Crystal, Symmetry, System, Theory, Average distance from Ta to its 6 nearest neighbors [angstrom], Average distance from Nb to its 6 nearest neighbors [angstrom]
MoNbTaZrS₈, "Cm, #8", 1 + 1 superlattice, r²SCAN+D3(BJ), 2.467, 2.466